First-principles data

formula; symmetry; system; method; remark; result
H-covered GaN(0001); -; neutral P atom on N's site, H on three top atoms in four, 1.05 nm² cell; r2SCAN+rVV10; includes a rearrangement of the surface; mean length of the P atom's bonds to the host (in the fourth atomic layer) 2.33 Å
bare GaN(10-10) surface; -; ordered monolayer of the phosphonic acid C8H19O3P (R-PO(OH)2 → RPO3H* + H*, R = octyl, H* on a surface anion), 4.06 molecules per nm², 2 per cell; rev-vdW-DF2; "this kind of calculation missed its lab check; such changes were mostly too negative; protons moved, so the layer isn't quite the equation's product"; change in work function on coating (the step in the vacuum level, with no band bending) 0.43 eV
hafnon (HfO4Si); -; F_{O}–P_{Si}, charge -1, spin 1/2, about C1 symmetry, nucleus: O with 1 Si at 1.66 Å and 2 Hf at 2.11 to 2.12 Å, 2.71 Å from the atom with the most spin; DD-PBE0 on HSE06 geometries; this charge is never the stable one; "isotropic ¹⁷O hyperfine coupling a -15.4 MHz; axial ¹⁷O hyperfine coupling b (A∥ = a + 2b) -1.83 MHz; quadrupole coupling eQVzz/h of ¹⁷O -2.44 MHz; net spin on the atom (in its Voronoi cell) 0.012 electrons"
a-HfO2 functionalized with OH at 6.7 groups/nm²; -; "surface O atom (bonded to H and Hf, and to B of the adsorbate; donating an H bond to O; 1.2 Å below the adsorbate-free surface's top heavy atom) beside intact adsorbed BMe3, coverage 0.84 per nm²"; PBEsol ΔSCF on r2SCAN+rVV10 geometries; "its lab check passed, but had no case like this; one small patch, and a learned potential made the glass"; "core-level O 1s binding energy (from the vacuum level of the adsorbate-free surface, calibrated to one measured line) 536.00 eV; core-level O 1s binding-energy shift (relative to the substrate's own line) 1.49 eV"
amorphous 5:1:6 indium-gallium-zinc oxide; -; "Zn atom (neighbours O at 1.91, 1.96, 1.98, 2.10 and 2.27 Å; nearest metal Zn at 2.83 Å; 2.67 Å from the defect) at interstitial H (charge +1; as a hydroxyl; nearest metals In at 2.6 Å, In at 2.6 Å, Zn at 2.7 Å, Zn at 2.7 Å and In at 3.0 Å)"; HSE06 on r2SCAN geometries; "such values missed their lab check; a learned potential made the glass"; "quadrupole coupling C_Q of ⁶⁷Zn 16.6 MHz; field-gradient asymmetry η 0.34"
4H-CSi; P63mc, #186; silicon-on-carbon antisite paired with vanadium incorporated on the silicon sublattice, 4H polytype, charge +2, spin 1/2, on the hexagonal site of C and the hexagonal site of Si, about Cs symmetry, nucleus: V with 4 C at 2.14 to 2.39 Å and 6 Si at 2.17 to 2.64 Å, part of the defect and with the most spin; HSE06; "transition-metal guests' couplings missed their lab check; the orbital term is left out, and may be large"; "principal ⁵¹V hyperfine value (smallest in size) -25.0 MHz; principal ⁵¹V hyperfine value (middle in size) 39.9 MHz; principal ⁵¹V hyperfine value (largest in size) -182 MHz; core-polarization part of the isotropic ⁵¹V hyperfine coupling -211 MHz"
α-cristobalite SiO2(101) with 4.9 NH2 per nm²; -; "band of the twist of NH2 bonded to Hf and Si (the higher in wavenumber of 2 such; one mode per cell) at the reacting site after the step N-H* + HfCl4 → N-HfCl3* + HCl, 1.6 nm² cell"; PBEsol; "not checked against measurements; one of several forms of this termination; the product may have lower forms; rough, from few k-points"; infrared intensity (per cell, summed over both in-plane directions) 84 km/mol
hydroxylated β-Ga2O3(010) at a terminal OH coverage of 5.8 nm⁻² and a bridging OH coverage of 5.8 nm⁻²; -; "C atom (in C2F3O2; bonded to 2 O and C) of the adsorbed product of the step OH* + CF3COOH → O2CCF3* + H2O, coverage 0.73 per nm²"; r2SCAN ΔSCF on r2SCAN+rVV10 geometries; "its lab check passed, but had no case like this; the product may have lower forms; less sure, as electrons probably drifted into a level that the hole pulls down"; core-level C 1s binding energy (from the vacuum level of the adsorbate-free surface, calibrated to one measured line) 294.21 eV
Al3Ni2; P-3m1, #164; Cr_{Al}, the lowest of the inequivalent sites, rich limits set by the pure elements or spontaneous vacancies, ignoring other compounds; RPBE on r2SCAN geometries; not checked against measurements; "solution energy (Ni-rich, Cr from bulk Cr) 0.87 eV; solution energy (Al-rich, Cr from bulk Cr) 1.86 eV"
hydroxylated α-Al2O3(0001) slab bearing 15.3 bridging OH per square nanometer of surface; -; band of the antisymmetric C-H stretch of CH3 bonded to C (4 modes per cell) at the reacting site after the step Ru(dmbd)(CO)3 → Ru(dmbd)(CO)2* + CO (dmbd = 2,3-dimethylbutadiene), 1.4 nm² cell; PBEsol; "not checked against measurements; the product may have lower forms"; infrared intensity (per cell, field normal to the surface) 5.2 km/mol
glassy In2O3; -; "In atom (bonded to 5 O; 2.66 Å from the defect) at interstitial H (charge -1; as a hydroxyl; nearest metals In at 2.6 Å, In at 2.7 Å, In at 2.8 Å, In at 2.8 Å and In at 2.9 Å)"; LAK on r2SCAN geometries; "such values missed their lab check, which had only other elements; a learned potential made the glass; metals trap two of the electrons, and in HSE06 such forms are almost never as stable as charge +1; includes a lasting rearrangement of the glass; the sign means little, as η is near 1"; quadrupole coupling C_Q of ¹¹⁵In 327 MHz
atomic F adsorbed on Si-terminated MnP-type RhSi(011) (axes b < a < c) precovered with 15.2 Si per nm²; -; 1.58 nm² cell; rev-vdW-DF2; -; "net Bader charge on the adsorbate -0.87 e; work function change on adsorption 0.17 eV; highest harmonic wavenumber of the adsorbate 612 cm-1"
gas-phase dissociative ionization e⁻ + Mg(OH)(Me-amd) → Mg(Me-amd)⁺ + OH + 2 e⁻; -; Me-amd: N,N'-dimethylacetamidinato; r2SCAN-D4//ωB97X-D3(BJ); not checked against measurements; thermochemical threshold energy at 0 K 10.59 eV
diamond cubic Si; Fd-3m, #227; Au_{Si}–In_{Si}, charge -1, spin 1/2, about Cs symmetry; HSE06; -; "net spin on all the Au atoms 0.17 electrons; net spin on all the In atoms 0.01 electrons; net spin on all the Si atoms 0.82 electrons"
amorphous Ga-Zn-O with Ga:Zn = 2:1; -; "Ga atom (neighbours O at 1.87, 1.91, 1.98 and 2.00 Å; H at 1.68 Å; nearest metal Ga at 2.88 Å; 1.68 Å from the defect) at an O vacancy holding one H (charge +1; as H on metal; the missing O was bonded to 2 Ga and 1 Zn; nearest metals Ga at 1.7 Å, Zn at 1.8 Å, Ga at 3.0 Å, Zn at 3.3 Å and Ga at 3.5 Å)"; LAK ΔSCF on r2SCAN geometries; "not checked against measurements; a learned potential made the glass; without the cell's charged background, about 0.2 eV higher per unit of positive charge"; core-level Ga 2p binding-energy shift (relative to its element's mean in the defect-free film) 0.12 eV
fluorine incorporated in place of oxygen in an amorphous InGaZnO4 network quenched at 3 kelvin per picosecond; -; at an O site originally bonded to Ga at 1.85 Å, Zn at 2.03 Å, Zn at 2.07 Å, Zn at 2.09 Å; HSE06; "a learned potential made the glass; not checked against measurements; one site in one model"; Fermi level, counted upwards from the conduction band minimum, at which the ion takes two electrons and parts into a neutral O vacancy and a distant ion (charge +1) 0.92 eV
ligand dissociation step on Rh(100) (BH2OC(CF3)(CHC(CF3)(O))* → hfac* + BH2*); -; hfac: hexafluoroacetylacetonate; harmonic transition-state theory on rev-vdW-DF2; this method missed its lab check on barriers; "log10 of the backward rate constant in s⁻¹ (300 °C, per site at unit coverages) 1.5; log10 of the reaction probability per collision from the gas (300 °C) 0.0"
aqueous-phase [Ce(C2F3O2)(H2O)8]2+; -; "tricapped trigonal prismatic, doublet, ligand bound by 1 carboxyl O; ligand, in any protonation state: trifluoroacetate"; ωB97M-V/SMD//B3LYP-D4 with no outer waters; -; "HOMO energy -9.191 eV; LUMO energy (may be a diffuse state) 0.251 eV; continuum solvation energy -972.3 kJ/mol; dipole moment (about the center of mass) 23.72 D"
Al2Au; Fm-3m, #225; suspended (110)-oriented film, 2.34 nm in thickness,, 11 atomic layers; PBEsol + non-self-consistent spin-orbit coupling on rescaled r2SCAN geometries; -; density of states at the Fermi level 0.326 states/(eV atom)
reaction MoCp(CO)2(NO)* → Mo(cyclo[CCHCHCHCH])(CO)2(NO)* + H* on Mo(110) precovered with 9.1 CO per nm²; -; 1.75 nm² cell; rev-vdW-DF2; "this method missed its lab check on clean surfaces' barriers; the barrier may be too high, as the path starts above the reactants' lowest state; the layer rearranges into a higher form than its reference, and a lower one may exist"; energy of the transition state less that on the clean surface, both relative to the gas 1.83 eV
Ir; Fm-3m, #225; pair of Mn atoms, each substituting for Ir,, 108-site supercell, 2.73 Å apart, on lattice sites 2.72 Å apart, sharing 4 host neighbours, antiparallel moments; r²SCAN; this method missed its lab check on indium's pairs in Cu and Ag; binding energy (positive if they attract) -0.050 eV
an In vacancy near the interface of pseudomorphic In0.5Ga0.5As on InP(001); -; 2.2 Å into the In0.5Ga0.5As from interface 1, at a site bonded to 4 As; TASK; "one site in one model; the defect moves or rebonds away from this site; not converged with the cell's size; the same calculation in HSE06 missed its lab check"; effective correlation energy U (charge +1) 1.21 eV
a shorted capacitor of polar (Pca21) ZrO2 (001) between O-ended RuO2(100) electrodes; -; 8 cation planes thick, rutile RuO2 strained to fit the film, abrupt single-domain model, polarization counted from cubic fluorite, polarized from bottom to top, with one O moved from the film's outermost layer into the electrode at the top interface, one per 80 Å², neutral cell; PBEsol with a finer k-mesh on r2SCAN+rVV10 geometries; "the same calculation in r2SCAN+rVV10 missed its lab check; an electrode reconstructed; an energy is sensitive to spin; the film's middle turned into the tetragonal phase"; energy to move that O into the electrode 4.21 eV
freestanding Hf0.5Zr0.5O2 membrane with (001) faces and 6 cation layers, derived from the monoclinic P21/c polymorph; -; Hf and Zr in alternate planes, 2×1 cell, bare, doped with 2 In for Hf and 1 O vacancy per 53 Å² cell, dopants in the middle layers; r2SCAN+rVV10; not checked against measurements; solution energy (taking up bixbyite In2O3 and giving off monoclinic HfO2) 0.833 eV per In
C; Fd-3m; Ge on C's site next to O on C's site, charge +1, spin 1/2, about Cs symmetry, nucleus: C with 4 C at 1.50 to 1.55 Å, 1.5 Å from the atom with the most spin; HSE06; -; "principal ¹³C hyperfine value (smallest in size) -22.8 MHz; principal ¹³C hyperfine value (middle in size) -24.1 MHz; principal ¹³C hyperfine value (largest in size) -25.9 MHz; core-polarization part of the isotropic ¹³C hyperfine coupling 3.16 MHz"
NbSi2; P6222, #180; molybdenum diffusion via vacancies, on Nb's site, paired with a vacancy of Nb; optB86b-vdW on r2SCAN geometries; "the same calculation in r2SCAN missed its lab check; an upper bound"; activation energy of diffusion at a fixed vacancy concentration 4.80 eV
F (interstitial) at the commensurate heterointerface of tetragonal-structure MoSi2(110) and Ru(0001); -; one solute atom per 1.24 nm², matched at 7:19 surface cells, rotated by 4.2°, Ru strained by 1.6% and 1.3%; r²SCAN; "not checked against measurements; an idealized interface, with no sites tried inside the Ru; the conductor would break within itself first"; free-surface segregation energy from an interstitial site in bulk MoSi2 (negative if bound) (solute on the MoSi2 fracture surface) -6.26 eV
AlH(CH3)2Cl* → AlH(CH3)2* + Cl* step on a η2-CuAl(001) slab with Al/Cu termination, Miller indices referred to axes b < c < a; -; -; rev-vdW-DF2; this method missed its lab check; activation barrier from the adsorbed reactant 0.23 eV
otherwise H-passivated Ge(001)-2×1 surface; -; "reaction Ga(CH3)3(g) → Ga(CH3)2* + CH3* (dissociative adsorption; Ga(CH3)2 goes to the Ge atom and CH3 to the Sn atom) at neighbouring atoms of two dimers in one row (bare Ge and bare Sn), 2.56 nm² cell"; RPBE//r2SCAN+rVV10; not checked against measurements; "adsorption energy before reaction (negative if bound) 0.28 eV; reaction energy (from the separated reactants to the product) -0.88 eV"
a single Zn adatom on Ru(10-10); -; -; RPBE; "the same calculation in r2SCAN+rVV10 missed its lab check on metal adatoms; the program warned about an electronic state; the slab's magnetism may be an artefact"; adsorption energy from the free atom (negative if bound) -1.470 eV
tetragonal rutile O2Sn; -; In_{Sn}–In_{Sn}, in its lowest form at each charge; DD-r2SCAN; "the pair may not be bound; not checked against measurements"; "relaxation volume (charge -2, Fermi level at the valence band top) 9.9 Å³; relaxation volume (charge -2, Fermi level at the conduction band bottom) -7.3 Å³; slope of the formation energy with tensile biaxial strain in the (001) plane (charge -2, Fermi level at the valence band top) -162 meV/%; slope of the formation energy with tensile strain under uniaxial stress along [100] (charge -2, Fermi level at the valence band top) -32 meV/%"
all-amorphous HfO2-on-InGaZn4O7 stack; -; "In atom (bonded to 5 O at 2.09 to 2.33 Å; 3.8 Å from the defect's centre; 4.1 Å into the amorphous InGaZn4O7 from the interface) at a Zn vacancy with added H (charge +2; spin moment 1 μB; 2.5 Å into the amorphous InGaZn4O7 from the interface) in a stack"; r2SCAN ΔSCF on HSE06 geometries; "atoms' shifts narrowly missed their lab check; one small model of the interface; the mean of any spin-split line; includes a wider rearrangement of the stack; atoms move off their sites; the passivant doesn't stay bonded at the defect"; core-level In 3d binding-energy shift (relative to the mean line inside the amorphous InGaZn4O7 without the defect) -0.10 eV